DFT results

Within PBEsol, FeCo₂Ni₄ [#160] is found to have an E_f of 0.00 eV/atom.
Within LDA, the (1 0 1) AuPb₃ surface [#121] (8.0 Å thick layer) is found to have an E_vac − EF of 4.10 eV.
Within r2SCAN, a substitutional Hg impurity at the Ag site (HgAg) in Ag₂ZnSnS₄ [#121] (1/8 substitution) is found to have a lattice parameter a of 5.545 angstrom, a c of 12.10 angstrom, an average distance from the dopant site to its 4 nearest neighbors of 2.586 angstrom and a volume change per atom of 1.597 %.
Within PBE0-1/3, WCl₄ [#12] is found to have a theoretical energy band gap of 2.42 eV.
Within HSE12s, the (100) surface of Ga2BN3 [Imm2] (4.4 Å film) is found to have a VBM depth below vacuum of 6.12 eV.
the (101̄0) Mg₃ZnAl₃Ge₂ surface [#189] (17.5 Å thick layer) was studied in vdW-DF-cx, where its E_vac − EF equals 3.86 eV.
Pd₄Ni₂Si₇Ge [#8] was studied in HSE06, where its mean density of states in a window of roughly ±0.4 eV centred on EF equals 0.243 states/eV per atom.
Within HSE06, a nanosheet of TlNbOBr₄ [#5] (2 ML) is found to have a theoretical lowest direct band-gap energy E_dir of 2.249 eV.
Within PBEsol, a neutral Ni vacancy (VNi) in Co₃Ni₂O₈ [#12] (26 atoms per supercell, pure elements as reference) (remark: doubtful) is found to have a defect formation energy of 2.53 eV.
Within r2SCAN, Co₄Pt₄Ni₅Rh [#6] (remark: doubtful: it includes the strain energy of another functional's geometry) is found to have an alloy formation enthalpy from the R3m parent compounds Co₂Pt₂Ni₃ and Co₂Pt₂Rh₃ of -7.47 meV/atom.
Within optPBE-vdW, a substitutional Re impurity at the Co site (ReCo) in B2 CoGa [#221] (1/16 substitution) (remark: doubtful: it includes the strain energy of another functional's geometry) is found to have a substitution energy of 1.21 eV.
Within PET-OMAD-S (machine-learned potential), the (1 1 0) WIr₂Ga surface [#123] (6.0 Å thick layer) is found to have a surface energy of 2.65 J/m^2.
MoAl [Fd-3m] was studied in HSE06 (remark: doubtful), where its average Fermi velocity equals 5.755 10⁵ m/s.
Within PBEsol, the (1 1 0) Pt₂Ni₅Ga₂ surface [#12] (13.5 Å thick layer) is found to have an E_vac − EF of 5.05 eV.
the (1 1 0) LiCN surface [#62] (10.1 Å thick layer) was studied in r2SCAN, where its conduction band minimum below the vacuum level equals 1.83 eV.
the (0 1 0) NaNiO₂ surface [#14] (7.5 Å thick layer) was studied in HISS, where its highest spin moment of any atom equals 1.704 μ_B.
Within BLYP, the (101̄0) Sr₃AuIn₃Ge₂ surface [#189] (13.0 Å thick layer) is found to have an E_vac − EF of 1.88 eV.
Within HSE12s, the (1 0 1) ScHf₄Rh₅ surface [#123] (12.6 Å thick layer) is found to have an E_vac − EF of 3.56 eV.
Within LDA, Ti₅NiGa₄ [#123] is found to have a mean density of states in a window of roughly ±0.2 eV centred on EF of 0.789 states/eV per atom.
The (110) surface of HfIrCoAl [F-43m] (4.3 Å film) was studied in PBEsol, where its mean nearest-neighbor separation equals 2.483 angstrom, its distance between the top and bottom atomic planes of the slab equals 2.364 angstrom and its shortest interatomic distance equals 2.423 angstrom.
Within PET-OMat-S (machine-learned potential), Ag₄CuNiAl₂Te₈ [#5] is found to have a B0 of 45 GPa.
A substitutional Sb impurity at the Si site (SbSi) in Nb₃Si₂ [#127] (1/12 substitution) was studied in r2SCAN+SOC, where its mean density of states in a window of roughly ±0.4 eV centred on EF equals 0.559 states/eV per atom.
A (010) film of TiNb3Ga2 (about 13 Å thick (on the ordered crystal's own axes), with In for the outermost Ga) was studied in BEEF-vdW, where its E_vac − EF equals 4.59 eV.
the (1 1 0) Zr₅MoRh₄ surface [#123] (7.0 Å thick layer) was studied in PET-OMat-S (machine-learned potential), where its surface energy equals 1.53 J/m^2.